Simulation summary

At the DFT-r2SCAN level, a hafnium monovacancy complexed with substitutional tungsten on the hafnium site (V_Hf–W_Hf) in baddeleyite-type HfO2 (spin state with total moment 1 μB for defect charge -1 and 0 μB for defect charge -2) (remark: one charge is never the lowest (negative U); such energies were too low in their lab check) shows a vertical PL energy, conduction band electron captured by the defect at q = -1 of 2.43 eV.

At the RPBE on r2SCAN geometries level, a recoiling W atom in WS2 (2H polytype, bonded to 6 S, 150-atom cell at 0 K, at r2SCAN+rVV10's lattice, kicked about 3° off the line of one of its bonds, away from that neighbour, 42° from pointing at a bonded neighbour, 47° from the c axis, on a line that passes 1.3 Å from the S atom 3.8 Å ahead, one trajectory after a recoil of 20.6 eV) (remark: not checked against measurements) shows a stored defect energy after relaxation of 9.40 eV.

According to rev-vdW-DF2, a bilayer of GaSe-type GaInS2 (S-Ga-In-S from the bottom) on ZrS2 in AbC AbbA stacking (sites labeled bottom to top, uppercase for anions and lowercase for cations, strained to the same lattice parameter) (remark: not checked against measurements) has a vacuum-aligned VBM (upper-side vacuum) of -6.678 eV and a CBM vs. vacuum (top surface) of -5.815 eV.

At the transition-state theory on HSE06-D3(BJ)//r2SCAN+rVV10 level, the reaction O-H* + Ge2H6 → O-GeH3* + GeH4 (first ligand exchange; GeH3 = germyl) on α-cristobalite SiO2(101) with 4.9 single silanols per nm² (1.63 nm² cell) (remark: r2SCAN+rVV10 missed its lab check on barriers) shows a common logarithm of the reaction rate in s⁻¹ per open site under 1 Torr of reactant gas at 100 °C of -19.5, a common logarithm of the reaction rate in s⁻¹ per open site under 1 Torr of reactant gas at 200 °C of -15.2, a common logarithm of the reaction rate in s⁻¹ per open site under 1 Torr of reactant gas at 300 °C of -12.4, a common logarithm of the reaction rate in s⁻¹ per open site under 1 Torr of reactant gas at 400 °C of -10.4, a log10 of the rate constant (s⁻¹) for reaction from the adsorbed state at 100 °C of -14.1 and a log10 of the rate constant (s⁻¹) for reaction from the adsorbed state at 200 °C of -8.8.

According to DD-RSH-CAM, interstitial Ni in zinc-blende InSb (F-43m) (remark: a lower state may be missing; a further charge may be stable; this method missed its lab check) has a lowest stable charge state of 0.00 e.

According to r2SCAN on HSE06 geometries, interstitial nitrogen complexed with substitutional silicon on the aluminum site (N_i–Si_Al) in w-AlN (charge -1, spin 1/2, about C1 symmetry, nucleus: Si with 4 N at 1.71 to 1.85 Å, part of the defect and with the most spin) (remark: this charge is never the stable one; the isotropic part lacks core polarization) has a ²⁹Si a_iso of -337 MHz and a ²⁹Si anisotropic hyperfine parameter b (with A∥ = a + 2b) of -29.7 MHz.

At the rev-vdW-DF2 level, the reaction Ni(Cp)* → Ni* + (Cp)* on Al-terminated NiAl(100) (remark: this method puts whole depositions too far uphill) shows a ΔrE for separately adsorbed species of -0.01 eV.

According to DFT-r2SCAN, a Zn atom (bonded to 4 O; 3.96 Å from the defect) (the higher in coupling of 2 such) at an O vacancy (charge +2; the missing O was bonded to 1 Ga and 3 Zn; nearest metals Zn at 2.3 Å, Zn at 2.4 Å, Zn at 2.5 Å, Ga at 3.1 Å and Zn at 3.4 Å) in amorphous Ga-Zn oxide (Ga:Zn = 1:5) (remark: such values missed their lab check; a learned potential made the glass; includes a lasting rearrangement of the glass) has a QCC C_Q for Zn-67 of 30.6 MHz and an asymmetry parameter η of the electric field gradient tensor of 0.25.

According to PBEsol on r2SCAN geometries, Mn dissolved in W2C (P-31m, no. 162) (chemical potentials bounded by the elemental phases or spontaneous vacancy formation, competing compounds not considered) (remark: not checked against measurements; this route is in doubt) has an equilibrium interstitial diffusion activation energy Q in the W-rich limit, measured from its lowest-energy site of 4.64 eV and an equilibrium interstitial diffusion activation energy Q in the C-rich limit, measured from its lowest-energy site of 4.75 eV.

According to r2SCAN with half a core hole, an O atom (neighbours Ga at 2.01 Å (which has 4 O), Ga at 2.01 Å (4 O), Zn at 2.06 Å (4 O), Zn at 2.14 Å (4 O); 2.21 Å from the defect) at an O vacancy (charge +2; the missing O was bonded to 1 In, 1 Ga and 2 Zn; nearest metals Zn at 2.1 Å, Zn at 2.2 Å, In at 2.4 Å, Ga at 2.5 Å and In at 3.0 Å) in amorphous In-Ga-Zn oxide (In:Ga:Zn = 2:1:3) (1 eV broadening, energy scale calibrated to ZnO's measured peak) (remark: not checked against measurements; a learned potential made the glass) has a X-ray absorption cross section at the single peak of the oxygen K edge of 1.92 Mb.

According to rev-vdW-DF2//r2SCAN+rVV10, the reaction Ga(HCOO)* + F* + HCOOH(g) → Ga(HCOO)2* + HF(g) at the added Ga atom (originally bonded to 6 F) on GaF3(01-12) with a single GaF3 unit added (2.01 nm² slab cell) (remark: not checked against measurements; a state may be metastable) has a ΔE_uptake of the ligand of -0.55 eV.

According to harmonic transition-state theory on rev-vdW-DF2, the reaction CH3CHOH* → CH3COH* + H* on Pt(111) (remark: this method missed its lab check on barriers) has a log10(kf/s⁻¹) at 200 °C of 9.4, a log10(kf/s⁻¹) at 300 °C of 9.9, a log10(kf/s⁻¹) at 400 °C of 10.4 and a 300 °C reverse rate constant per site at unit coverages, log10(k/s⁻¹) of 4.6.